Simulation summary

strontium zirconium nitride Sr2Zr2N5 (space group P4/mmm, No. 123) / SG4 / average DOS within approximately ±0.2 eV of the Fermi level 0.561 states/eV per atom / shear modulus (VRH average) 38.96 GPa / Young's modulus (Voigt–Reuss–Hill average) 105.2 GPa / elastic constant C11 189.2 GPa / elastic constant C12 94.35 GPa / elastic constant C13 84.87 GPa
tantalum platinum germanide TaPtGe (space group Pnma, No. 62) / PET-OMat-S (machine-learned potential) (remark: without LO-TO splitting) / highest phonon wavenumber at q = 0 (without LO–TO splitting) 274 1/cm
GaAl5SbAs5 (space group Pmm2), +1.5% shear strain between [100] and [010] / rMS-RPBEl / harmonic mean of the directional hole effective masses 0.265 m_0 / total energy per atom referenced to zero strain 0.524 meV per atom / tangential stress 0.452 GPa
TaNbC2 (space group Cm) / DFT (r2SCAN) / volume 11.2 Å³ per atom
indium tin telluride InSnTe (space group R-3m, No. 166) / r²SCAN+rVV10 (remark: doubtful: it includes the strain energy of another functional's geometry) / ΔEf -0.28 eV/atom
intermetallic LaNiPd3In (space group R3m, No. 160) / PET-OMat-S (machine-learned potential) / ΔEf -0.60 eV/atom
C4H12Cl2CoN20 (space group P4nc, No. 104), P = 4 GPa / hybrid DFT (HSE06) / harmonic mean of the directional hole effective masses 1.130 m_0 / largest on-site spin moment 0.898 Bohr magnetons
strontium silver antimonide SrAg4Sb4 (space group I4/m, No. 87) / DFT-PBEsol / ΔEf -0.05 eV/atom
intermetallic EuHg (space group R-3m, No. 166) / DFT (r2SCAN) / average DOS within approximately ±0.4 eV of the Fermi level 2.742 states/eV per atom / spin polarization ratio near the Fermi energy 77.08 % / largest on-site spin moment 6.612 Bohr magnetons / energy relative to the CsCl-type phase 167.2 meV per atom
RbPtO6I (space group P-31c, No. 163) / SevenNet-0 (machine-learned potential) / vt (polycrystal) 1.849 km/s / elastic Debye temperature θD 238.7 K
Co3Pd5 (space group P4/mmm), +1.5% biaxial strain in the (001) plane / DFT-PBEsol / total energy per atom referenced to zero strain 4.524 meV per atom / ⟨σ∥⟩ (tension positive) 3.356 GPa
iridium nickel germanide IrNi3Ge2 (space group P3m1, No. 156) / DFT-PBEsol / average DOS within approximately ±0.4 eV of the Fermi level 0.605 states/eV per atom